First-principles data

r2SCAN+rVV10 predicts that C18H20N8NiO2 [P-1] has a Ni 3d electron count per atom (filled states) of 8.6, a normalized first moment of the occupied Ni 3d projected density of states about the VBM of -1.42 eV, a C 2p electron count per atom (filled states) of 2.6, a normalized first moment of the occupied C 2p projected density of states about the VBM of -5.43 eV, an O 2p electron count per atom (filled states) of 4.7 and a normalized first moment of the occupied O 2p projected density of states about the VBM of -4.28 eV.
r2SCAN+rVV10 predicts that triclinic C28H16Cd2N4O8 [#2] has a C 2p electron count per atom (filled states) of 2.6, a normalized first moment of the occupied C 2p projected density of states about the VBM of -5.06 eV, an O 2p electron count per atom (filled states) of 4.8 and a normalized first moment of the occupied O 2p projected density of states about the VBM of -3.37 eV.
DFT-r2SCAN gives trigonal Ti3VIr2 [#164] a Ti 3d electron count per atom (filled states) of 2.9, a titanium 3d band centre (filled states only, Fermi level at zero) of -2.43 eV, a V 3d electron count per atom (filled states) of 4.0, a vanadium 3d band centre (filled states only, Fermi level at zero) of -1.41 eV, an Ir 5d electron count per atom (filled states) of 7.9 and an iridium 5d band centre (filled states only, Fermi level at zero) of -3.83 eV.
DFT-r2SCAN gives hexagonal BaCaPd4Sn2 [#187] a Ba 5p electron count per atom (filled states) of 6.0, a barium 5p band centre (filled states only, Fermi level at zero) of -13.81 eV, a Pd 4d electron count per atom (filled states) of 9.5, a palladium 4d band centre (filled states only, Fermi level at zero) of -2.98 eV, a Sn 5s electron count per atom (filled states) of 1.5 and a tin 5s band centre (filled states only, Fermi level at zero) of -7.74 eV.